tetragonal Pd₂Ni₂Fe₇Mn₃ (P4mm, no. 99) | GAM | N(E) within ~0.4 eV of EF 0.691 states/eV per atom | electron spin polarization in an energy window around EF -29.62 %
hexagonal AlPt₂Y (P6₃/mmc, no. 194) | HSE06 | atomic volume 19 Å³/atom
tetragonal GaCoSc₂ (P4/mmm, no. 123) | r²SCAN (remark: without LO-TO splitting) | maximum zone-center phonon frequency (no LO-TO splitting) 266 cm^-1
Pb2SeS3 (Pmc21) | PET-MAD-S 1.6 (machine-learned potential) | GH 24.29 GPa | Young's modulus (Voigt–Reuss–Hill average) 62.79 GPa | highest Γ-point phonon frequency of the simulation cell 457.2 cm^-1 | total-energy difference E − E(ordered Fmm2) -3.196 meV per atom | Poisson's ratio (Hill) 0.292 | longitudinal sound velocity vl (polycrystalline) 3.548 km/s
TaNi7 (P-6m2) | GGA-PBEsol | atomic volume 11 Å³/atom
SrAg2Sn3 (P6/mmm), on the lattice of SrAg2Al3 | r²SCAN | mean nearest-neighbour (NN) spacing 2.824 Å | ⟨d⟩ from the Sn site to its 8 NNs 2.776 Å
cubic YPb₂SbO₆ (Fm3̄m, no. 225), in the Ba₂YSbO₆ lattice | r²SCAN | median photon energy of the optical transitions 6.204 eV
cubic MoHfBa₂O₆ (Fm3̄m, no. 225) | HSE06 | calculated energy gap 0.0 eV
orthorhombic Al₈Ni₂PtIrRu₄ (Fmm2, no. 42) | LAK | N(E) within ~0.4 eV of EF 0.237 states/eV per atom
trigonal ReTa₂S₄Se₂ (P3m1, no. 156) | r2SCAN+D3(BJ) | ρ_calc 7.628 g/cm3 | mean nearest-neighbour (NN) spacing 2.478 Å | lattice parameter a 3.335 Å | c 18.85 Å | ⟨d⟩ from the Re site to its 6 NNs 2.501 Å
AlIn (Fdd2) | GGA-PBEsol | atomic volume 21 Å³/atom
tetragonal ordered SnS₀.₂Se₀.₆Te₀.₂ (I4mm, no. 107) | r²SCAN | atomic volume 28 Å³/atom
cubic PdCs₂F₆ (Fm3̄m, no. 225) | r²SCAN (remark: doubtful) | directional harmonic mean hole mass ⟨1/mh*⟩⁻¹ 5.687 m0
orthorhombic NiCo₂Fe₅ (F222, no. 22) | r²SCAN (remark: doubtful: it includes the strain energy of another functional's geometry) | enthalpy of formation 0.0 eV atom⁻¹
orthorhombic In₂CoYb (Cmcm, no. 63) | HSEsol (remark: doubtful) | N(E) within ~0.2 eV of EF 0.554 states/eV per atom
cubic TiSnPb₂O₆ (Fm3̄m, no. 225), biaxial ε∥ = +2.25%, (001) plane | GGA-PBEsol | atomic volume 13 Å³/atom
trigonal ordered Mg₂Sn₀.₅Si₀.₅O₄ (P3m1, no. 156), uniaxial strain ε = +2% along [11̄00] | GGA-PBEsol | electron effective mass 0.41 m0
cubic RhTl₂F₆ (Fm3̄m, no. 225), uniaxial strain ε = -2% along [110] | r²SCAN | magnetic moment per atom 0.1 μB/atom
Hf3Pd2Pb3 (P-62m) | r2SCAN+SOC | atomic volume 21 Å³/atom
TiS (P-6m2), +0.8% biaxial strain in the (11-20) plane | GFN1-xTB (tight binding) | N(E) within ~0.2 eV of EF 2.217 states/eV per atom | mean Fermi speed 0.587 10⁵ m/s | mean in-plane stress σ∥ (positive = tensile) 1.438 GPa
tetragonal ordered FrNa₀.₅Li₀.₅Te (P4̄m2, no. 115) | PET-MAD-S 1.6 (machine-learned potential) (remark: without LO-TO splitting) | maximum zone-center phonon frequency (no LO-TO splitting) 245 cm^-1
tetragonal ZnPd₄Sr₂Ge₃ (P4̄m2, no. 115) | HSE06 | calculated energy gap 0.0 eV
trigonal NiCuCs₂Cl₆ (P3̄m1, no. 164), in the Rb₂CuNiCl₆ lattice | LDA | N(E) within ~0.2 eV of EF 0.522 states/eV per atom | electron spin polarization in an energy window around EF 60.70 % | largest atomic spin magnetic moment 1.042 μB
tetragonal MoSrS₄ (I4₁/amd, no. 141), biaxial ε∥ = +3%, (001) plane | GGA-PBEsol | directional harmonic mean hole mass ⟨1/mh*⟩⁻¹ 1.816 m0 | strain energy 6.792 meV per atom | mean in-plane stress σ∥ (positive = tensile) 1.297 GPa